{"compound": "Ca2Ni3Ga5", "space_group": "Ibam", "system": "interstitial He", "method": "r²SCAN", "binding energy of an extra helium atom to the host lattice [eV]": -1.90, "ΔV on adding one He atom [Å³]": 6.5, "total magnetic moment of the cell with one extra He atom relative to the pristine cell [Bohr magnetons]": 0.10}
{"compound": "Sc3PS2", "space_group": "Immm, no. 71", "system": "He interstitial", "method": "r²SCAN", "remark": "in a cell of 12 atoms", "binding energy of an extra helium atom to the host lattice [eV]": -2.40, "ΔV on adding one He atom [Å³]": 9.0}
{"compound": "Zr2Al4C5", "space_group": "R-3m", "system": "interstitial He", "method": "r²SCAN", "binding energy of an extra helium atom to the host lattice [eV]": -1.91, "ΔV on adding one He atom [Å³]": 3.2, "total magnetic moment of the cell with one extra He atom relative to the pristine cell [Bohr magnetons]": 0.00}
{"compound": "Ni5Si3", "space_group": "P6_3/mcm, no. 193", "system": "He interstitial", "method": "r²SCAN", "binding energy of an extra helium atom to the host lattice [eV]": -2.70, "ΔV on adding one He atom [Å³]": 9.2, "total magnetic moment of the cell with one extra He atom relative to the pristine cell [Bohr magnetons]": 0.00}